First-principles data

According to at 800 nm, r2SCAN carried to HSE06's gap by Miller's rule, Ba2TiSnO6 (Amm2) (wavelength: 800) has a largest phase-matched effective d at 800 nm of 0.00 pm/V, a phase-matched d²/n³ at 800 nm of 0.00 pm²/V², a powder-averaged d at 800 nm of 4.69 pm/V and a largest d for like polarisations at 800 nm of 7.15 pm/V.
At the r2SCAN+rVV10 level, Te3O8 (No. 5) shows a lowest optical vibration of 127 cm⁻¹, a highest vibration at Γ, with the longitudinal shift of 842 cm⁻¹ and a total width of the hyperbolic ranges of 407 cm⁻¹.
According to HSE06+D3, GaSeBr (Pnma) has a net magnetic moment of 0.00 μB/atom.
At the r2SCAN, of the electrons alone, at long wavelengths level, ZrSn2S6 (No. 12) shows a refractive index of 2.606 and a birefringence of 0.809.
At the r2SCAN+rVV10 level, sodium tin bromide (NaSnBr3) (No. 161) shows a lowest optical vibration at Γ of 33 cm⁻¹, a highest vibration at Γ, with the longitudinal shift of 196 cm⁻¹ and a mean frequency of the polar vibrations of 58 cm⁻¹.
According to PBEsol, fully quasi-harmonic, wurtzite boron phosphide has a mean linear thermal expansion at 300 K in the full quasi-harmonic approximation by PBEsol of 2.9 10⁻⁶/K. When BP (zincblende, F-43m) is measured, the linear thermal expansion coefficient is 3.65 10⁻⁶/K.
According to r2SCAN, Y2Mg4Cd2Te (No. 139) has a width of the hyperbolic range of photon energy of 0.00 eV, a chroma C* of 3, a lightness L* of 87, a redness a* of -2, a yellowness b* of -3 and a least plasma energy over polarisations of 3.83 eV.
According to HSE06 with spin-orbit coupling, Tl3PTeSe2 (Cm) has an overall share of the valence edge's spins on one axis in HSE06 of 88 % and a valley splitting of the valence edge in HSE06 of 0.000 meV.
At the r2SCAN+rVV10 with independent particles and HSE06's gap, at long wavelengths level, RbAgBr2 (No. 63) shows a long-wave birefringence by independent particles of 0.040 and a long-wave refractive index by independent particles of 1.82.
According to r2SCAN, Sr2CaMgSn2 (P-4m2) (temperature: 300, doping: 20) has a complexity factor with 10²⁰ electrons per cm³ at 300 K of 2.2, a ratio of the best axis's peak power factor with electrons at 300 K to the worst axis's at that doping of 1.8, a complexity factor with 10²⁰ holes per cm³ at 300 K of 1.6 and a ratio of the best axis's peak power factor with holes at 300 K to the worst axis's at that doping of 31.3.
According to an independent-particle absorption spectrum (r2SCAN, shifted to HSE06's gap), tetragonal potassium cadmium fluoride (gap: HSE06, wavelength: 589, thickness: 500) has a computed height of the onset of absorption above the band gap of 1.50 eV, a spread of the onset of absorption between polarisations of 0.12 eV, an absorption coefficient at 589 nm of 0.00 per μm, a limiting solar efficiency of a film 500 nm thick of 0.0 %, a refractive index at 589 nm of 1.49 and a birefringence at 589 nm of 0.004. In experiments on KCdF3 (Pnma), the refractive index is 1.46 (at 589 nm).
At the Boltzmann equation in PET-MAD, on a structure that the potential relaxed and DFT didn't level, La4GeAs2I2 (No. 164) (temperature: 300) shows a free path beyond which half of the heat is carried at 300 K by the Boltzmann equation in a learned potential of 18.7 nm.
According to r2SCAN+rVV10, La2H5 (No. 194) has a density of 4.99 g/cm³, an energy above competing phases of 43 meV/atom, a cohesive energy of 3.57 eV/atom and a states at Fermi level of 0.23 per eV per atom.
At the HSE06+D3 level, indium(I) iodide (InI) (No. 194) shows a formation energy of -0.39 eV/atom. In the lab, InI (orthorhombic, Cmcm) shows a formation enthalpy of -115.9 kJ/mol (298 K).
According to r2SCAN+rVV10, BaZnSbP (No. 129) has a density of 5.69 g/cm³, an energy above competing phases of 40 meV/atom, a cohesive energy of 3.39 eV/atom and a states at Fermi level of 0.12 per eV per atom.
At the optB86b-vdW level, Tl3In2Cl7 (No. 2) shows a volume of 29.3 Å³/atom.
According to r2SCAN, ScNi4Be8 (No. 139) has a density of 4.50 g/cm³, a cohesive energy of 4.34 eV/atom and a states at Fermi level of 0.42 per eV per atom.
According to PBEsol, PtCu (No. 194) has a resistivity at 300 K of a square wire 8 nm wide of 8.1 μΩ cm.
At the r2SCAN+rVV10 level, Ba3BiN (No. 160) shows a net magnetic moment of 0.00 μB/atom.
According to LDA, BiSbTe (No. 156) (compare: elements) has a volume in LDA of 31.53 Å³ per atom and a formation energy in LDA of -0.117 eV per atom.
According to r2SCAN, Li2AlReO6 (No. 146) has a formation energy of -2.30 eV/atom.
At the the Bethe-Salpeter equation (on r2SCAN's bands) level, K2Ca2NF3 (R-3m) shows a binding energy of the lowest singlet exciton by the Bethe-Salpeter equation of 0.496 eV, a height of the first bright exciton above the lowest singlet of 0.000 meV, a total oscillator strength of the first bright exciton of 0.14 per nm³, a best-polarised oscillator strength of the first bright exciton of 0.2 per nm³ and a height of the lowest singlet exciton above the lowest triplet of 6.6 meV.
At the r2SCAN level, ordered Cs0.5Rb0.5Cl (No. 225) shows a volume of 33.1 Å³/atom.
According to r2SCAN+rVV10, Mn3SeS2 (No. 194) has a mean electron effective mass of 1.09 m_e.